Relaxed structures from a DFT study of a Si vacancy near the interface of pseudomorphic Ge on Si(001)

They can include metastable forms and reference structures, such as a clean host or a free molecule. Learned potentials proposed many of the starting structures, and made any amorphous part.

A periodic cell (Ge120Si119, charge +1, net moment 1 μB), relaxed in r2SCAN:
239
Lattice="12.174 0 0 0 12.174 0 0 0 33.8162" pbc="T T T"
Ge 7.891 0.617 0.694
Ge 11.547 1.837 0.699
Ge 3.024 3.053 0.701
Ge 6.675 4.267 0.694
Ge 10.331 5.492 0.693
Ge 1.808 6.709 0.695
Ge 5.454 7.92 0.691
Ge 9.098 9.146 0.684
Ge 0.587 10.36 0.698
Ge 4.239 11.576 0.7
Ge 12.159 0.012 2.162
Ge 3.638 1.228 2.164
Ge 7.289 2.443 2.159
Ge 10.943 3.666 2.159
Ge 2.42 4.882 2.16
Ge 6.071 6.095 2.156
Ge 9.717 7.319 2.15
Ge 1.201 8.533 2.159
Ge 4.851 9.746 2.158
Ge 8.503 10.966 2.158
Ge 1.813 0.615 3.626
Ge 5.467 1.832 3.626
Ge 9.119 3.05 3.621
Ge 0.597 4.27 3.624
Ge 4.249 5.485 3.623
Ge 7.9 6.701 3.62
Ge 11.547 7.922 3.618
Ge 3.029 9.136 3.625
Ge 6.681 10.351 3.622
Ge 10.333 11.571 3.622
Ge 6.079 0.004 5.083
Ge 9.731 1.224 5.081
Ge 1.21 2.443 5.083
Ge 4.863 3.659 5.083
Ge 8.514 4.876 5.08
Ge 12.163 6.096 5.079
Ge 3.644 7.31 5.082
Ge 7.296 8.526 5.081
Ge 10.947 9.746 5.081
Ge 2.426 10.963 5.084
Ge 7.909 0.61 6.55
Ge 11.561 1.828 6.551
Ge 3.04 3.046 6.552
Ge 6.692 4.263 6.551
Ge 10.342 5.481 6.55
Ge 1.819 6.699 6.55
Ge 5.473 7.915 6.552
Ge 9.125 9.131 6.551
Ge 0.603 10.349 6.552
Ge 4.256 11.567 6.553
Ge 0 0.003 8.01
Ge 3.652 1.22 8.011
Ge 7.305 2.436 8.009
Ge 10.957 3.655 8.009
Ge 2.435 4.873 8.009
Ge 6.087 6.089 8.01
Ge 9.74 7.306 8.01
Ge 1.217 8.524 8.01
Ge 4.869 9.741 8.011
Ge 8.521 10.958 8.009
Ge 1.83 0.606 9.481
Ge 5.482 1.825 9.481
Ge 9.134 3.042 9.479
Ge 0.613 4.258 9.48
Ge 4.264 5.477 9.481
Ge 7.916 6.694 9.481
Ge 11.57 7.909 9.482
Ge 3.047 9.128 9.482
Ge 6.699 10.346 9.481
Ge 10.351 11.562 9.48
Ge 9.748 1.216 10.937
Ge 1.227 2.433 10.939
Ge 4.879 3.652 10.94
Ge 8.53 4.868 10.938
Ge 0.012 6.083 10.941
Ge 3.661 7.302 10.942
Ge 7.312 8.52 10.94
Ge 10.964 9.736 10.939
Ge 2.443 10.954 10.941
Ge 6.094 12.172 10.94
Ge 7.924 0.605 12.405
Ge 11.577 1.819 12.406
Ge 3.056 3.037 12.409
Ge 6.708 4.257 12.409
Ge 10.36 5.472 12.407
Ge 1.841 6.686 12.414
Ge 5.49 7.908 12.411
Ge 9.141 9.123 12.409
Ge 0.619 10.339 12.409
Ge 4.272 11.558 12.411
Ge 3.67 1.212 13.868
Ge 7.321 2.43 13.866
Ge 10.974 3.646 13.865
Ge 2.459 4.86 13.876
Ge 6.105 6.083 13.872
Ge 9.755 7.297 13.867
Ge 1.231 8.512 13.87
Ge 4.884 9.732 13.872
Ge 8.537 10.953 13.863
Ge 0.016 12.167 13.864
Ge 1.844 0.598 15.328
Ge 5.5 1.818 15.332
Ge 9.151 3.034 15.329
Ge 0.627 4.249 15.33
Ge 4.291 5.462 15.343
Ge 7.935 6.686 15.335
Ge 11.581 7.9 15.334
Ge 3.059 9.116 15.334
Ge 6.716 10.343 15.33
Ge 10.366 11.556 15.326
Ge 9.765 1.208 16.791
Ge 1.241 2.424 16.792
Ge 4.912 3.636 16.812
Ge 8.548 4.857 16.797
Ge 0.018 6.071 16.798
Ge 3.671 7.288 16.8
Ge 7.332 8.52 16.791
Ge 10.977 9.732 16.791
Ge 2.456 10.946 16.792
Ge 6.114 12.169 16.796
Si 7.946 0.598 18.203
Si 11.591 1.811 18.199
Si 3.07 3.031 18.197
Si 6.75 4.234 18.228
Si 10.371 5.457 18.209
Si 1.842 6.673 18.207
Si 5.507 7.903 18.189
Si 9.158 9.126 18.204
Si 0.63 10.338 18.196
Si 4.285 11.556 18.193
Si 3.682 1.209 19.549
Si 6.118 6.078 19.545
Si 1.236 8.509 19.55
Si 4.898 9.729 19.542
Si 7.382 2.404 19.6
Si 10.984 3.626 19.569
Si 2.452 4.843 19.567
Si 9.762 7.292 19.551
Si 8.556 10.955 19.565
Si 0.029 12.163 19.558
Si 1.856 0.605 20.913
Si 5.513 1.818 20.907
Si 0.625 4.223 20.939
Si 4.286 5.479 20.897
Si 7.941 6.679 20.912
Si 11.588 7.898 20.913
Si 3.067 9.123 20.897
Si 6.721 10.34 20.907
Si 10.387 11.558 20.938
Si 9.229 2.98 21.002
Si 4.911 3.662 22.246
Si 1.242 2.394 22.322
Si 8.558 4.847 22.273
Si 0.018 6.068 22.267
Si 3.668 7.302 22.258
Si 7.326 8.511 22.265
Si 10.987 9.728 22.28
Si 2.457 10.949 22.257
Si 6.123 12.171 22.265
Si 9.903 1.149 22.428
Si 7.951 0.597 23.634
Si 3.088 3.071 23.595
Si 6.719 4.261 23.62
Si 10.378 5.442 23.628
Si 1.836 6.699 23.612
Si 5.489 7.917 23.616
Si 9.15 9.116 23.624
Si 0.639 10.358 23.609
Si 4.277 11.576 23.61
Si 11.8 1.659 23.905
Si 3.598 1.226 24.943
Si 7.293 2.424 24.974
Si 10.988 3.603 25
Si 2.433 4.875 24.971
Si 6.089 6.088 24.971
Si 9.748 7.28 24.978
Si 1.208 8.533 24.96
Si 4.863 9.745 24.967
Si 8.532 10.943 24.985
Si 1.564 0.706 26.052
Si 5.435 1.832 26.317
Si 9.117 3.049 26.334
Si 0.597 4.313 26.348
Si 4.25 5.501 26.324
Si 7.907 6.702 26.332
Si 11.557 7.937 26.326
Si 3.017 9.161 26.312
Si 6.684 10.353 26.33
Si 10.33 11.593 26.334
Si 2.285 11.051 27.521
Si 1.167 2.436 27.627
Si 6.05 0.011 27.67
Si 9.71 1.223 27.686
Si 4.846 3.664 27.675
Si 8.506 4.876 27.687
Si 12.157 6.128 27.698
Si 3.63 7.334 27.678
Si 7.287 8.53 27.684
Si 10.934 9.766 27.668
Si 4.156 11.607 28.946
Si 7.873 0.621 29.041
Si 11.539 1.844 29.031
Si 3.006 3.039 29.005
Si 6.672 4.272 29.039
Si 10.329 5.496 29.044
Si 1.812 6.721 29.044
Si 5.453 7.931 29.036
Si 9.108 9.147 29.035
Si 0.582 10.379 29.01
Si 4.802 9.78 30.342
Si 12.147 0.017 30.388
Si 3.616 1.227 30.374
Si 7.275 2.448 30.401
Si 10.936 3.666 30.397
Si 2.405 4.872 30.377
Si 6.06 6.101 30.394
Si 9.716 7.322 30.398
Si 1.199 8.555 30.384
Si 8.493 10.972 30.392
Si 5.444 1.834 31.747
Si 4.233 5.481 31.745
Si 11.547 7.936 31.747
Si 3.019 9.152 31.749
Si 6.642 10.373 31.723
Si 1.799 0.621 31.751
Si 9.107 3.057 31.755
Si 0.588 4.274 31.755
Si 7.887 6.71 31.755
Si 10.322 11.581 31.752
Si 6.059 0.012 33.104
Si 9.718 1.231 33.11
Si 1.198 2.447 33.11
Si 4.843 3.66 33.107
Si 8.5 4.883 33.109
Si 12.157 6.106 33.103
Si 3.628 7.315 33.097
Si 7.264 8.544 33.09
Si 10.933 9.756 33.108
Si 2.413 10.973 33.109

A periodic cell (Ge120Si119, charge +1, net moment 1 μB), relaxed in r2SCAN:
239
Lattice="12.174 0 0 0 12.174 0 0 0 33.8162" pbc="T T T"
Ge 7.904 0.589 0.696
Ge 11.559 1.807 0.7
Ge 3.039 3.021 0.695
Ge 6.689 4.239 0.693
Ge 10.341 5.457 0.696
Ge 1.817 6.673 0.695
Ge 5.464 7.886 0.688
Ge 9.118 9.111 0.696
Ge 0.599 10.328 0.699
Ge 4.252 11.545 0.697
Ge 3.648 1.199 2.161
Ge 7.3 2.418 2.159
Ge 10.953 3.636 2.162
Ge 2.433 4.851 2.159
Ge 6.083 6.068 2.157
Ge 9.734 7.287 2.158
Ge 1.212 8.502 2.159
Ge 4.862 9.716 2.155
Ge 8.515 10.939 2.16
Ge 12.17 12.157 2.163
Ge 1.823 0.597 3.625
Ge 5.475 1.814 3.623
Ge 9.126 3.031 3.623
Ge 0.606 4.249 3.623
Ge 4.257 5.465 3.622
Ge 7.907 6.682 3.621
Ge 11.559 7.9 3.622
Ge 3.038 9.117 3.623
Ge 6.688 10.332 3.62
Ge 10.342 11.553 3.624
Ge 9.739 1.208 5.082
Ge 1.218 2.426 5.083
Ge 4.87 3.642 5.082
Ge 8.52 4.86 5.082
Ge -0.001 6.077 5.082
Ge 3.651 7.294 5.082
Ge 7.302 8.511 5.082
Ge 10.955 9.729 5.082
Ge 2.434 10.946 5.083
Ge 6.086 12.162 5.081
Ge 7.913 0.604 6.549
Ge 10.346 5.473 6.55
Ge 9.128 9.125 6.55
Ge 11.565 1.822 6.551
Ge 3.044 3.039 6.551
Ge 6.694 4.256 6.55
Ge 1.824 6.691 6.55
Ge 5.476 7.909 6.552
Ge 0.608 10.343 6.551
Ge 4.261 11.561 6.551
Ge 0.005 -0.001 8.01
Ge 3.658 1.217 8.01
Ge 7.308 2.433 8.008
Ge 10.959 3.65 8.009
Ge 2.437 4.867 8.01
Ge 6.088 6.084 8.009
Ge 9.739 7.301 8.008
Ge 1.22 8.519 8.01
Ge 4.874 9.739 8.012
Ge 8.526 10.956 8.009
Ge 1.832 0.613 9.481
Ge 5.483 1.831 9.481
Ge 9.132 3.048 9.48
Ge 0.611 4.263 9.479
Ge 4.262 5.481 9.48
Ge 7.913 6.698 9.478
Ge 11.566 7.915 9.476
Ge 3.047 9.133 9.479
Ge 6.701 10.356 9.481
Ge 10.353 11.57 9.479
Ge 6.1 0.011 10.943
Ge 9.748 1.225 10.938
Ge 1.226 2.441 10.94
Ge 4.875 3.659 10.941
Ge 8.524 4.876 10.939
Ge 0.002 6.091 10.935
Ge 3.657 7.309 10.939
Ge 7.309 8.528 10.937
Ge 10.964 9.745 10.936
Ge 2.446 10.963 10.939
Ge 7.926 0.628 12.415
Ge 11.572 1.839 12.409
Ge 3.05 3.054 12.411
Ge 6.699 4.274 12.412
Ge 10.351 5.489 12.405
Ge 1.828 6.705 12.402
Ge 5.485 7.925 12.405
Ge 9.137 9.141 12.402
Ge 0.617 10.359 12.403
Ge 4.273 11.576 12.408
Ge 0.013 0.013 13.863
Ge 3.669 1.229 13.868
Ge 7.322 2.46 13.878
Ge 10.964 3.668 13.867
Ge 2.437 4.884 13.865
Ge 6.092 6.104 13.87
Ge 9.746 7.318 13.864
Ge 1.225 8.534 13.861
Ge 4.883 9.751 13.869
Ge 8.536 10.97 13.864
Ge 1.838 0.625 15.326
Ge 5.495 1.84 15.335
Ge 9.146 3.081 15.349
Ge 0.613 4.281 15.332
Ge 4.261 5.502 15.326
Ge 7.924 6.715 15.33
Ge 11.573 7.933 15.325
Ge 3.051 9.146 15.325
Ge 6.713 10.361 15.332
Ge 10.36 11.583 15.327
Ge 6.111 0.011 16.798
Ge 9.752 1.238 16.788
Ge 1.227 2.453 16.787
Ge 4.88 3.677 16.781
Ge 8.549 4.919 16.822
Ge 0.009 6.114 16.794
Ge 3.655 7.327 16.797
Ge 7.324 8.539 16.801
Ge 10.972 9.759 16.791
Ge 2.445 10.972 16.787
Si 7.94 0.62 18.209
Si 11.573 1.852 18.192
Si 3.054 3.067 18.185
Si 6.703 4.287 18.188
Si 10.379 5.551 18.243
Si 1.826 6.725 18.207
Si 5.489 7.932 18.195
Si 9.156 9.153 18.211
Si 0.62 10.372 18.2
Si 4.273 11.579 18.191
Si 0.003 0.026 19.548
Si 3.661 1.236 19.533
Si 7.304 2.456 19.533
Si 10.964 3.683 19.544
Si 2.444 4.891 19.544
Si 6.105 6.111 19.549
Si 9.8 7.396 19.636
Si 1.224 8.556 19.573
Si 4.883 9.758 19.551
Si 8.559 10.968 19.574
Si 1.832 0.626 20.896
Si 5.481 1.836 20.896
Si 9.121 3.08 20.886
Si 0.613 4.292 20.902
Si 4.273 5.496 20.904
Si 7.936 6.727 20.912
Si 3.05 9.157 20.921
Si 6.715 10.36 20.905
Si 10.39 11.583 20.96
Si 11.632 8.071 21.062
Si 6.081 0.005 22.249
Si 9.713 1.256 22.233
Si 1.206 2.448 22.248
Si 4.867 3.658 22.254
Si 8.523 4.887 22.259
Si 0.012 6.121 22.27
Si 3.668 7.321 22.264
Si 7.345 8.548 22.268
Si 2.418 10.983 22.25
Si 11.128 9.965 22.535
Si 7.908 0.601 23.609
Si 11.559 1.768 23.584
Si 3.038 3.032 23.604
Si 6.695 4.257 23.61
Si 10.36 5.462 23.613
Si 1.841 6.7 23.624
Si 5.506 7.918 23.617
Si 9.185 9.158 23.639
Si 4.246 11.55 23.599
Si 12.09 11.914 24.694
Si 3.625 1.187 24.95
Si 7.283 2.419 24.962
Si 10.952 3.608 24.957
Si 2.432 4.852 24.968
Si 6.083 6.077 24.97
Si 9.737 7.288 24.973
Si 1.192 8.5 24.973
Si 4.848 9.726 24.965
Si 8.475 10.941 24.985
Si 1.739 0.46 26.165
Si 5.452 1.8 26.316
Si 9.12 3.014 26.314
Si 0.6 4.22 26.309
Si 4.255 5.457 26.323
Si 7.909 6.676 26.325
Si 11.562 7.879 26.326
Si 3.02 9.103 26.308
Si 6.659 10.327 26.335
Si 10.354 11.512 26.264
Si 9.747 1.175 27.644
Si 1.179 2.328 27.588
Si 2.407 10.927 27.65
Si 4.854 3.623 27.675
Si 8.512 4.842 27.677
Si 12.164 6.044 27.68
Si 3.638 7.278 27.675
Si 7.29 8.499 27.683
Si 10.942 9.71 27.669
Si 6.064 12.155 27.683
Si 7.914 0.574 29.016
Si 11.558 1.785 29.014
Si 3.006 2.974 28.982
Si 6.684 4.23 29.033
Si 10.336 5.445 29.039
Si 1.814 6.663 29.031
Si 5.464 7.886 29.037
Si 9.12 9.106 29.035
Si 0.595 10.317 29.026
Si 4.231 11.543 29.024
Si 3.634 1.19 30.387
Si 7.305 2.402 30.383
Si 10.951 3.614 30.384
Si 2.413 4.813 30.362
Si 6.075 6.057 30.392
Si 9.729 7.277 30.393
Si 1.204 8.493 30.39
Si 4.85 9.716 30.386
Si 8.511 10.932 30.393
Si 12.164 12.143 30.389
Si 5.471 1.798 31.741
Si 0.599 4.229 31.747
Si 4.241 5.434 31.734
Si 6.68 10.326 31.748
Si 1.813 0.583 31.753
Si 9.125 3.013 31.75
Si 7.902 6.67 31.753
Si 11.554 7.888 31.754
Si 3.029 9.104 31.752
Si 10.339 11.541 31.754
Si 9.733 1.193 33.111
Si 1.209 2.41 33.11
Si 4.864 3.624 33.102
Si 8.517 4.844 33.105
Si 12.167 6.06 33.104
Si 3.638 7.269 33.095
Si 7.292 8.5 33.104
Si 10.947 9.716 33.109
Si 2.425 10.932 33.109
Si 6.076 12.152 33.106

A periodic cell (Ge120Si119, charge +2), relaxed in r2SCAN:
239
Lattice="12.174 0 0 0 12.174 0 0 0 33.8162" pbc="T T T"
Ge 7.906 0.619 0.681
Ge 11.561 1.834 0.689
Ge 3.042 3.05 0.682
Ge 6.695 4.278 0.673
Ge 10.345 5.49 0.687
Ge 1.822 6.703 0.683
Ge 5.474 7.922 0.675
Ge 9.127 9.14 0.683
Ge 0.604 10.353 0.687
Ge 4.253 11.566 0.673
Ge 3.647 1.219 2.149
Ge 7.301 2.449 2.149
Ge 12.17 0.006 2.158
Ge 10.953 3.662 2.158
Ge 2.431 4.876 2.154
Ge 6.082 6.097 2.151
Ge 9.734 7.315 2.157
Ge 1.214 8.528 2.157
Ge 4.866 9.746 2.151
Ge 8.516 10.966 2.154
Ge 1.823 0.617 3.611
Ge 5.474 1.835 3.603
Ge 9.125 3.053 3.61
Ge 0.606 4.27 3.612
Ge 4.258 5.487 3.608
Ge 7.907 6.705 3.609
Ge 11.561 7.922 3.612
Ge 3.041 9.139 3.61
Ge 6.69 10.356 3.608
Ge 10.342 11.574 3.611
Ge 6.082 0.009 5.081
Ge 9.734 1.226 5.085
Ge 1.214 2.443 5.085
Ge 4.865 3.659 5.081
Ge 8.516 4.878 5.085
Ge 12.17 6.096 5.086
Ge 3.649 7.312 5.084
Ge 7.299 8.53 5.083
Ge 10.952 9.748 5.086
Ge 2.432 10.964 5.085
Ge 7.907 0.617 6.54
Ge 11.561 1.835 6.54
Ge 3.041 3.052 6.54
Ge 6.69 4.268 6.54
Ge 10.344 5.487 6.54
Ge 1.824 6.705 6.54
Ge 5.474 7.922 6.54
Ge 9.125 9.138 6.54
Ge 0.605 10.356 6.54
Ge 4.258 11.575 6.54
Ge 12.169 0.008 8.018
Ge 3.65 1.227 8.02
Ge 7.299 2.441 8.02
Ge 10.953 3.661 8.018
Ge 2.434 4.879 8.018
Ge 6.084 6.095 8.018
Ge 9.734 7.313 8.018
Ge 1.215 8.53 8.019
Ge 4.866 9.747 8.018
Ge 8.515 10.964 8.018
Ge 1.823 0.615 9.473
Ge 5.475 1.834 9.48
Ge 9.126 3.053 9.473
Ge 0.607 4.27 9.472
Ge 4.259 5.487 9.475
Ge 7.909 6.705 9.475
Ge 11.562 7.921 9.472
Ge 3.041 9.137 9.475
Ge 6.691 10.355 9.475
Ge 10.342 11.573 9.472
Ge 9.733 1.225 10.949
Ge 1.216 2.442 10.949
Ge 0 6.096 10.949
Ge 10.95 9.746 10.95
Ge 6.079 0.003 10.957
Ge 4.871 3.664 10.957
Ge 8.519 4.88 10.953
Ge 3.652 7.312 10.955
Ge 7.299 8.53 10.955
Ge 2.431 10.962 10.953
Ge 7.907 0.619 12.406
Ge 11.562 1.834 12.4
Ge 3.043 3.048 12.406
Ge 6.696 4.278 12.416
Ge 10.347 5.489 12.404
Ge 1.824 6.703 12.408
Ge 5.476 7.921 12.416
Ge 9.127 9.138 12.408
Ge 0.603 10.353 12.404
Ge 4.254 11.563 12.416
Ge 12.169 0.007 13.873
Ge 3.65 1.222 13.883
Ge 7.302 2.445 13.883
Ge 10.956 3.66 13.873
Ge 2.435 4.874 13.878
Ge 6.096 6.105 13.9
Ge 9.742 7.313 13.882
Ge 1.21 8.528 13.881
Ge 4.855 9.736 13.9
Ge 8.516 10.967 13.88
Ge 1.819 0.613 15.331
Ge 5.476 1.833 15.34
Ge 9.133 3.054 15.332
Ge 0.607 4.265 15.33
Ge 4.258 5.483 15.337
Ge 11.563 7.921 15.343
Ge 6.693 10.357 15.337
Ge 10.345 11.576 15.33
Ge 7.929 6.719 15.356
Ge 3.023 9.122 15.356
Ge 6.088 0.009 16.813
Ge 9.744 1.229 16.803
Ge 1.207 2.437 16.803
Ge 4.862 3.657 16.811
Ge 8.532 4.875 16.812
Ge 12.17 6.085 16.806
Ge 3.628 7.283 16.828
Ge 7.324 8.557 16.828
Ge 10.956 9.755 16.806
Ge 2.42 10.966 16.811
Si 7.923 0.624 18.212
Si 11.563 1.834 18.218
Si 3.028 3.042 18.212
Si 6.697 4.269 18.202
Si 10.357 5.481 18.222
Si 1.801 6.646 18.25
Si 5.476 7.921 18.184
Si 9.151 9.194 18.249
Si 0.596 10.36 18.222
Si 4.253 11.572 18.204
Si 6.062 6.095 19.539
Si 4.89 9.746 19.54
Si 12.172 0.019 19.594
Si 3.644 1.224 19.563
Si 7.304 2.443 19.56
Si 10.952 3.647 19.594
Si 2.374 4.793 19.641
Si 9.737 7.325 19.553
Si 1.216 8.516 19.553
Si 8.577 11.046 19.64
Si 1.836 0.591 20.946
Si 5.475 1.833 20.9
Si 9.113 3.074 20.942
Si 4.241 5.462 20.906
Si 7.881 6.737 20.883
Si 11.563 7.922 20.913
Si 3.071 9.104 20.884
Si 6.711 10.379 20.907
Si 0.554 4.103 21.078
Si 10.396 11.737 21.076
Si 8.466 4.921 22.234
Si 2.487 10.918 22.236
Si 6.105 0.025 22.255
Si 4.846 3.641 22.254
Si 12.149 6.065 22.268
Si 3.651 7.291 22.258
Si 7.302 8.549 22.258
Si 10.978 9.777 22.27
Si 9.834 1.485 22.526
Si 1.116 2.179 22.535
Si 7.921 0.662 23.624
Si 3.032 3.004 23.628
Si 6.665 4.267 23.613
Si 10.296 5.472 23.593
Si 1.813 6.691 23.603
Si 5.477 7.92 23.607
Si 9.14 9.15 23.603
Si 0.656 10.369 23.597
Si 4.287 11.573 23.614
Si 0.154 0.217 24.692
Si 10.804 3.454 24.692
Si 2.4 4.845 24.949
Si 8.553 10.996 24.948
Si 3.696 1.216 24.99
Si 7.258 2.449 24.988
Si 6.061 6.091 24.964
Si 9.722 7.311 24.961
Si 1.231 8.529 24.962
Si 4.892 9.749 24.965
Si 0.496 4.143 26.145
Si 10.457 11.701 26.143
Si 1.841 0.615 26.282
Si 9.113 3.051 26.278
Si 4.228 5.473 26.313
Si 7.894 6.707 26.313
Si 11.563 7.921 26.293
Si 3.058 9.134 26.314
Si 6.725 10.369 26.313
Si 5.478 1.834 26.36
Si 9.755 1.23 27.624
Si 1.196 2.437 27.625
Si 12.136 6.021 27.575
Si 10.99 9.821 27.573
Si 6.1 0.002 27.686
Si 4.852 3.665 27.686
Si 8.519 4.881 27.653
Si 3.646 7.301 27.669
Si 7.306 8.539 27.669
Si 2.434 10.959 27.654
Si 7.939 0.614 29.012
Si 11.563 1.834 29.007
Si 3.012 3.054 29.012
Si 6.695 4.267 29.02
Si 10.346 5.481 29.004
Si 1.791 6.661 28.971
Si 5.476 7.921 29.025
Si 9.161 9.181 28.97
Si 0.605 10.361 29.004
Si 4.257 11.575 29.021
Si 9.755 7.336 30.341
Si 1.196 8.505 30.341
Si 12.169 0.008 30.373
Si 3.637 1.228 30.373
Si 7.312 2.439 30.373
Si 10.954 3.658 30.374
Si 2.42 4.876 30.376
Si 6.091 6.096 30.381
Si 4.86 9.745 30.381
Si 8.531 10.965 30.376
Si 1.818 0.614 31.74
Si 5.474 1.834 31.728
Si 9.132 3.054 31.74
Si 0.6 4.268 31.743
Si 4.256 5.485 31.732
Si 7.926 6.72 31.719
Si 11.562 7.921 31.732
Si 3.024 9.122 31.719
Si 6.695 10.357 31.732
Si 10.349 11.574 31.743
Si 6.081 0.008 33.09
Si 9.736 1.226 33.1
Si 1.212 2.44 33.1
Si 4.867 3.659 33.09
Si 8.526 4.889 33.087
Si 12.168 6.096 33.097
Si 3.645 7.31 33.091
Si 7.304 8.532 33.091
Si 10.955 9.745 33.097
Si 2.423 10.951 33.087
